Simulation summary

AlI₃_ad on the IrAl(110) facet terminated by both Al and Ir in the presence of 3.9 preadsorbed aluminum atoms per nm², 1.02 nm² cell by rev-vdW-DF2 (remark: it may split as it lands) → shortest aluminum-aluminum bond from adsorbate to surface 2.61 angstrom, closest I(ads)–Al(surf) contact 2.65 angstrom, longest intra-adsorbate Al-I bond length 2.92 angstrom
Al(CH3CH(CH2)CH3)3 adsorbed on Al/Sc-terminated Al3Sc(111) precovered with 15.3 Al per nm², 2.03 nm² cell by rev-vdW-DF2 (remark: the surface itself rearranges; an adsorbed state may be short-lived) → shortest aluminum-aluminum bond from adsorbate to surface 2.69 angstrom, closest C(ads)–Al(surf) contact 2.15 angstrom, longest intra-adsorbate Al-C bond length 2.31 angstrom, d_max(C-C) within the adsorbate 1.54 angstrom
Al(N(CH3)2)(dmap) adsorbed on Al-terminated NiAl(100), dmap: 1-dimethylamino-2-propoxide by rev-vdW-DF2 → shortest aluminum-aluminum bond from adsorbate to surface 2.60 angstrom, closest O(ads)–Al(surf) contact 1.90 angstrom, closest N(ads)–Al(surf) contact 2.06 angstrom, d_max(C-C) within the adsorbate 1.53 angstrom, d(Al–O) in the adsorbate 1.91 angstrom, d(C–O) in the adsorbate 1.45 angstrom
AlClF₂* on Al-terminated D0₂₃ (tI16) ZrAl₃(110) by rev-vdW-DF2 → shortest aluminum-aluminum bond from adsorbate to surface 2.81 angstrom, closest Al(ads)–Zr(surf) contact 2.86 angstrom, closest F(ads)–Al(surf) contact 1.89 angstrom, d(Al–Cl) in the adsorbate 2.14 angstrom, d(Al–F) in the adsorbate 1.84 angstrom